First-principles data

AgCuCdO₄ [C2/c, #15], temperature: 300 by Boltzmann equation in PET-MAD, on a structure that the potential relaxed and DFT didn't → coherence (tunnelling) conductivity normalised to total κ_L at 300 K (BTE, MLIP force constants) 5.09 %, four-phonon scattering fraction for heat-carrying phonons at 300 K (BTE, MLIP) 6.9 %, cutoff MFP giving half of the total lattice thermal conductivity at 300 K by the BTE with a machine-learned force field 39.3 nm, a-axis lattice thermal conductivity at 300 K (BTE, machine-learned potential) 5.92 W/(m·K), lattice thermal conductivity along the b axis at 300 K from the Boltzmann transport equation with a machine-learning potential 6.38 W/(m·K), κ_L along c at 300 K (MLIP-BTE) 6.05 W/(m·K)
HfCoAs [F4̄3m, #216], temperature: 300 by Boltzmann equation in PET-MAD, on a structure that the potential relaxed and DFT didn't → coherence (tunnelling) conductivity normalised to total κ_L at 300 K (BTE, MLIP force constants) 0.37 %, four-phonon scattering fraction for heat-carrying phonons at 300 K (BTE, MLIP) 4.3 %, cutoff MFP giving half of the total lattice thermal conductivity at 300 K by the BTE with a machine-learned force field 58.8 nm, a-axis lattice thermal conductivity at 300 K (BTE, machine-learned potential) 12.95 W/(m·K), lattice thermal conductivity along the b axis at 300 K from the Boltzmann transport equation with a machine-learning potential 12.95 W/(m·K), κ_L along c at 300 K (MLIP-BTE) 12.95 W/(m·K)
LiLuPt₃Be₁₃ [P3m1, #156], temperature: 300 by Boltzmann equation in PET-MAD, on a structure that the potential relaxed and DFT didn't → coherence (tunnelling) conductivity normalised to total κ_L at 300 K (BTE, MLIP force constants) 9.90 %, four-phonon scattering fraction for heat-carrying phonons at 300 K (BTE, MLIP) 5.3 %, cutoff MFP giving half of the total lattice thermal conductivity at 300 K by the BTE with a machine-learned force field 24.3 nm, a-axis lattice thermal conductivity at 300 K (BTE, machine-learned potential) 4.09 W/(m·K), lattice thermal conductivity along the b axis at 300 K from the Boltzmann transport equation with a machine-learning potential 4.09 W/(m·K), κ_L along c at 300 K (MLIP-BTE) 2.63 W/(m·K)
zinc diarsenide (ZnAs₂) [I4₁22, #98], temperature: 300 by Boltzmann equation in PET-MAD, on a structure that the potential relaxed and DFT didn't → coherence (tunnelling) conductivity normalised to total κ_L at 300 K (BTE, MLIP force constants) 3.00 %, four-phonon scattering fraction for heat-carrying phonons at 300 K (BTE, MLIP) 8.0 %, cutoff MFP giving half of the total lattice thermal conductivity at 300 K by the BTE with a machine-learned force field 52.5 nm, a-axis lattice thermal conductivity at 300 K (BTE, machine-learned potential) 3.33 W/(m·K), lattice thermal conductivity along the b axis at 300 K from the Boltzmann transport equation with a machine-learning potential 3.33 W/(m·K), κ_L along c at 300 K (MLIP-BTE) 5.64 W/(m·K)